First-principles data

| compound | symmetry | functional | result |
|---|---|---|---|
| SrMnAs₂ | #129 | r²SCAN with spin–orbit coupling | magnetic anisotropy constant K 0.30 MJ/m³ |
| Mn₃PS₈ | #166 | r²SCAN with spin–orbit coupling | magnetic anisotropy constant K -0.11 MJ/m³; E_MCA -0.050 meV per magnetic atom |
| SrTcO3 | Imma | r²SCAN with spin–orbit coupling | magnetic anisotropy constant K 0.34 MJ/m³; E_MCA 0.13 meV per magnetic atom |
| CaEuH₂I₂ | #99 | r²SCAN with spin–orbit coupling | magnetic anisotropy constant K 0.61 MJ/m³; E_MCA 0.55 meV per magnetic atom; anisotropy field 2.7 T; magnetic hardness parameter κ 1.55; theoretical limit of the magnetic energy product (BH)_max 63 kJ/m³ |
| TiVO₃ | #148 | r²SCAN with spin–orbit coupling | magnetic anisotropy constant K 0.027 MJ/m³; E_MCA 0.0089 meV per magnetic atom |
| TiNbMnCo | P4mm | r²SCAN with spin–orbit coupling | magnetic anisotropy constant K -0.11 MJ/m³; E_MCA -0.037 meV per magnetic atom |
| CaFeO2I | C2/m | r²SCAN with spin–orbit coupling | magnetic anisotropy constant K 0.13 MJ/m³; E_MCA 0.087 meV per magnetic atom |
| VPd6Al | P4/mmm | r²SCAN with spin–orbit coupling | magnetic anisotropy constant K 0.022 MJ/m³; E_MCA 0.016 meV per magnetic atom |
| TiV₂Ni | #99 | r²SCAN with spin–orbit coupling | magnetic anisotropy constant K -0.015 MJ/m³; E_MCA -0.0051 meV per magnetic atom |
| Fe₅Co₆Zn | #71 | r²SCAN with spin–orbit coupling | magnetic anisotropy constant K 0.035 MJ/m³; E_MCA 0.0027 meV per magnetic atom; anisotropy field 0.043 T; theoretical limit of the magnetic energy product (BH)_max 69 kJ/m³ |
| Y2Co17H3 | R-3m | r²SCAN with spin–orbit coupling | magnetic anisotropy constant K 0.79 MJ/m³; E_MCA 0.070 meV per magnetic atom; anisotropy field 1.5 T; magnetic hardness parameter κ 0.76; theoretical limit of the magnetic energy product (BH)_max 346 kJ/m³ |
| NiIr₃ | #123 | r²SCAN with spin–orbit coupling | magnetic anisotropy constant K 0.97 MJ/m³; E_MCA 0.32 meV per magnetic atom; magnetization due to electron spin 0.11 T |